{"formula": "Si0.5Ge0.5(100)-(2×1), with one H on each dimer atom", "case": "MoF6 adsorbed, 1.22 nm² cell, gas at 10 Pa", "xc": "transition-state theory on rev-vdW-DF2//r2SCAN+rVV10", "remark": "not checked against measurements; an electron probably moves on adsorption; one random arrangement of the alloy", "log10 of the equilibrium fractional coverage by the intact molecule, ignoring reactions (250 °C)": -5.9}
{"formula": "a-HfO2 with an OH site density of 6.7 sites/nm²", "case": "reaction CHO2* + H2O → HCOOH + OH* at a full inhibitor layer of HCOOH (bound by HCOOH + OH* → CHO2* + H2O; 6.7 per nm²), 1.19 nm² periodic slab, gas held at 10 Pa", "xc": "transition-state theory on HSE06-D3(BJ)//r2SCAN+rVV10", "remark": "r2SCAN+rVV10 missed its lab check on layers' densities and losses; a higher saddle may lie on the way; an unconfirmed saddle; one patch of a glass that a learned potential made; the loss may only thin the layer; with estimated vibrations", "log10 of the net rate per site in s⁻¹, ignoring competing reactions (150 °C)": -5.4, "log10 of the net rate per site in s⁻¹, ignoring competing reactions (250 °C)": -3.8, "log10 of the net rate per site in s⁻¹, ignoring competing reactions (350 °C)": -2.6, "log10 of the net rate per site in s⁻¹, ignoring competing reactions (450 °C)": -1.7}
{"formula": "NH2/NH-terminated amorphous Si3N4 (4.3 NH2/nm², 4.3 NH/nm²)", "case": "bis(ethylcyclopentadienyl)ruthenium adsorbed on a full inhibitor layer of (3-aminopropyl)triethoxysilane (bound by APTES → SiC9H22NO3* + H*; 1.7 per nm²), supercell area of 1.16 nm²", "xc": "HSE06-D3(BJ)//r2SCAN+rVV10", "remark": "not checked against measurements; one patch of a glass that a learned potential made; the reference layer relaxed to a lower form; the slab has a lower form", "molecular adsorption energy (negative if bound) [eV]": -0.90}
{"formula": "pristine W(110)", "case": "reaction C2H5S* + H2O → C2H6S + OH* at a full inhibitor layer of diethyl sulfide (bound by Et2S → C2H5S* + C2H5*; 2.7 per nm²), supercell area of 1.48 nm²", "xc": "r2SCAN+rVV10", "remark": "the reference surface relaxed to a lower form", "Bader charge of the reacting S atom at the transition state [e]": -0.54, "Bader charge of the reacting O atom at the transition state [e]": -1.21, "Bader charge of the reacting H atom at the transition state [e]": 0.38}
{"formula": "bare Cu(111)", "case": "reaction HfCl4 → HfCl4* (between the inhibitors) at a full inhibitor layer of phenylphosphonic acid (bound by PhPO3H2 → PC6H6O3* + ½ H2; 4.7 per nm²), less one molecule per cell,, 1.48 nm² cell, gas at 10 Pa", "xc": "transition-state theory on rev-vdW-DF2//r2SCAN+rVV10", "remark": "not checked against measurements; from a constrained structure, not a true saddle; the inhibitors move aside, over an unknown barrier; the top may be a constrained point on the way into the layer; with estimated vibrations", "Arrhenius activation energy of the reaction from the adsorbed state (250 °C) [eV]": 0.47, "log10 of the rate constant of the reaction from the adsorbed state in s⁻¹ (250 °C)": 7.5, "log10 of the reverse rate constant in s⁻¹ (250 °C)": -4.8, "log10 of the reaction probability per collision (250 °C)": -5.3}
{"formula": "amorphous MoO3 with 4.1 OH per nm² (a model of molybdenum's native oxide), carrying the product of O-H* + Ru(EtCp)(dmpd) → O-Ru(EtCp)* + Hdmpd", "case": "reaction Ru(EtCp)* + H2 → RuH(EtCp)* + H* (with that H on an atom that held the fragment), supercell area of 1.46 nm²", "xc": "optB88-vdW//r2SCAN+rVV10", "remark": "not checked against measurements; from a constrained structure, not a true saddle; one patch of a glass that a learned potential made; the precursor's own reaction is doubtful", "activation barrier (from the adsorbed state) [eV]": 0.70, "transition-state energy (relative to the separated reactants) [eV]": 0.56}
{"formula": "model of the native oxide film on cobalt, wurtzite CoO(0001) with bridging OH at a surface density of 5.7 nm⁻²", "case": "reaction O-H* + Hf(NMe2)4 → O-Hf(NMe2)3* + HNMe2 (Hf(NMe2)4 = tetrakis(dimethylamido)hafnium) at a full inhibitor layer of bis(dimethylamino)dimethylsilane (bound by SiMe2(NMe2)2 + H* → SiC4H12N* + C2H7N; 2.8 per nm²), less one molecule per cell,, supercell area of 1.40 nm²", "xc": "rev-vdW-DF2//r2SCAN+rVV10", "remark": "not checked against measurements; from a constrained structure, not a true saddle; this method nearly closes the oxide's gap", "transition-state energy (relative to the separated reactants) [eV]": -0.08, "activation barrier (from the adsorbed state) [eV]": 0.63}
{"formula": "amorphous SiO2 carrying chemisorbed O-MoH(C5H5)2* (from MoCp2H2 + O-H*, H2 eliminated), 4.1 OH per nm²", "case": "reaction MoH(C5H5)2* + H2 → MoH2(C5H5)2* + H* (with that H on an atom that held the fragment, and then MoC10H12 leaves to the gas), supercell area of 1.45 nm²", "xc": "optB88-vdW//r2SCAN+rVV10", "remark": "not checked against measurements; an approximate top, which may be no true saddle; one patch of a glass that a learned potential made; the precursor's own reaction is doubtful; the slab has a lower form", "activation barrier (from the adsorbed state) [eV]": 1.22, "transition-state energy (relative to the separated reactants) [eV]": 1.06}
{"formula": "pristine Mo(110)", "case": "reaction Mo(cht)(CO)3 → Mo(cht)(CO)2* + CO* (Mo(cht)(CO)3 = tricarbonyl(cycloheptatriene)molybdenum) at a full inhibitor layer of aniline (bound by aniline → C6H6N* + ½ H2; 2.6 per nm²), 1.54 nm² periodic slab, gas held at 10 Pa", "xc": "transition-state theory on rev-vdW-DF2//r2SCAN+rVV10", "remark": "not checked against measurements; from a constrained structure, not a true saddle; its electronic state is in doubt; the top is only an upper limit; the top may be a constrained point on the way into the layer; with estimated vibrations", "log10 of the net rate per site in s⁻¹, ignoring competing reactions (150 °C)": -28.4, "log10 of the net rate per site in s⁻¹, ignoring competing reactions (250 °C)": -23.9, "log10 of the net rate per site in s⁻¹, ignoring competing reactions (350 °C)": -20.7}
{"formula": "pristine Ru(0001)", "case": "reaction [C6H5O]* + Ru(tmm)(CO)3 → [C6H5O]Ru(tmm)(CO)2* + CO (Ru(tmm)(CO)3 = tricarbonyl(trimethylenemethane)ruthenium) at a full inhibitor layer of phenol (bound by phenol → C6H5O* + ½ H2; 2.5 per nm²), 1.57 nm² periodic slab, gas held at 10 Pa", "xc": "transition-state theory on optB88-vdW//r2SCAN+rVV10", "remark": "not checked against measurements; with estimated vibrations", "log10 of the rate constant of the reaction from the adsorbed state in s⁻¹ (250 °C)": -3.3}
{"formula": "Si(100)-(2×1), with one NH2 and one H on each dimer, and every NH2 on the same side of the row", "case": "reaction Si-H* + Ru(dmbd)(CO)3 → Si-Ru(CO)3(dmbd·H)* (Ru(dmbd)(CO)3 = tricarbonyl(2,3-dimethylbutadiene)ruthenium), 1.18 nm² cell, gas at 10 Pa", "xc": "transition-state theory on rev-vdW-DF2//r2SCAN+rVV10", "remark": "this method missed its lab check on sticking probabilities; the saddle may be that of another motion; with estimated vibrations", "log10 of the rate constant of the reaction from the adsorbed state in s⁻¹ (250 °C)": -2.9}
{"formula": "disordered RuO2 layer on Ru(0001), with 3.8 OH per nm² (a model of ruthenium's native oxide)", "case": "tetrakis(dimethylamido)titanium adsorbed, 1.57 nm² cell", "xc": "RPBE//r2SCAN+rVV10", "remark": "not checked against measurements; includes a change of the surface's moments; includes a rearrangement of the surface; its electronic state is in doubt; one patch of a glass that a learned potential made", "molecular adsorption energy (negative if bound) [eV]": 0.04}